Simulation summary

| Crystal | Symmetry | Case | Functional | Remark | Result |
|---|---|---|---|---|---|
| amorphous InGaZnO4 of low density (4.75 g/cm³) | - | O atom (bonded to 2 In and 1 Ga; to 2 In and 2 Ga without the defect; 2.81 Å from the defect) at an O vacancy (charge +2; the missing O was bonded to 1 In, 1 Ga and 1 Zn; nearest metals In at 2.4 Å, Zn at 2.5 Å, Ga at 3.0 Å, Ga at 3.4 Å and Zn at 3.8 Å) | DFT-r2SCAN | not checked against measurements; a learned potential made the glass; includes a lasting rearrangement of the glass; without the cell's charged background, about 0.2 eV higher per unit of positive charge; with the core hole its sign may differ | initial-state O 1s binding energy relative to the average for oxygen in the defect-free film -0.07 eV; O 1s binding energy shift in the initial-state approximation, relative to the same atom without the defect -0.42 eV |
| HF adsorbed on α-cristobalite SiO2(101) with 2.4 OSiMe3 and 2.4 OH per nm² | - | coverage 0.61 per nm², intact | r2SCAN+rVV10 | not checked against measurements; one of several forms of this termination | adsorption energy E_ads (negative = exothermic) -0.68 eV |
| GaAs | F-43m | S on As's site at the As core of the perfect 60° dislocation, Burgers vector 1/2⟨110⟩, line along ⟨110⟩, glide plane (111), core structure: glide set, with a 5/7 ring and a single period, one defect per 16.0 Å of line | DFT-r2SCAN | this method missed its lab check in Si; includes the potential of a charged line, which depends on the cell | segregation energy to the dislocation for charge state +1, sign chosen so that positive means attraction 0.58 eV |
| dimerized Si(100) (2×1) with a monolayer of H, one on each dimer atom | - | surface Si atom (bonded to 3 Si, and to Ru of the adsorbate; 1.3 Å below the adsorbate-free surface's top heavy atom; one of 2 alike) beside the adsorbed product of the step Si-H* + RuCp2 → Si-Ru(C5H5)* + CpH, adsorption density 0.85 nm⁻² | r2SCAN on r2SCAN+rVV10 geometries | the product may have lower forms | ground-state Bader charge of Si 0.04 e; net Bader charge of the core-ionized silicon atom, core-hole charge included -1.29 e; CLS_max − CLS_min for Si 2p3/2 over like atoms (initial state) 0.06 eV |
| gaseous BOBr⁺ | - | doublet, cation of: bromooxoboron | ωB97X-D3(BJ) | - | harmonic frequency 1 of 4 (lowest to highest) 293 cm⁻¹; harmonic frequency 2 of 4 (lowest to highest) 349 cm⁻¹; harmonic frequency 3 of 4 (lowest to highest) 606 cm⁻¹; harmonic frequency 4 of 4 (lowest to highest) 1366 cm⁻¹ |
| AlMe2Cl adsorbed on bare NiSi(010), in the setting Pnma, whose b is the shortest axis | - | coverage 0.89 × 10¹⁴ cm⁻², molecular state | RPA@PBEsol//r2SCAN+rVV10 | not checked against measurements; the thin slab distorts; counts from the monomer, though the vapour can be largely dimers; the surface is metastable, as it has a lower form; at best metastable, as a reacted form is lower in r2SCAN+rVV10 | adsorption energy E_ads (negative = exothermic) -1.36 eV |
| amorphous indium zinc oxide with an atomic In:Zn ratio of 1:1 | - | H atom (neighbours In at 1.80 Å (which has 4 O), In at 2.03 Å (5 O); nearest O at 2.64 and 2.76 Å) at an O vacancy holding one H (charge -1; as H on metal; the missing O was bonded to 2 In and 1 Zn; nearest metals In at 1.9 Å, Zn at 2.1 Å, In at 2.2 Å, In at 3.2 Å and Zn at 3.6 Å) | LAK on r2SCAN geometries | such values missed their lab check, which had only other elements; a learned potential made the glass; the structure isn't a minimum in HSE06; it may ionize in a larger cell; metals trap two of the electrons, and in HSE06 such forms are almost never as stable as charge +1 | quadrupolar coupling C_Q(²H) 0.076 MHz; electric field gradient asymmetry parameter 0.02 |
| Ru(0001) (clean surface) | - | reaction MoO2Cl2 → MoOCl2* + O* at a full inhibitor layer of pyridine (bound by pyridine → pyridine*; 2.5 per nm²), 1.57 nm² surface unit cell | r2SCAN+rVV10 | - | partial charge of the reacting Mo atom at the transition state from Bader analysis 2.00 e; partial charge of the reacting O atom at the transition state from Bader analysis -0.96 e |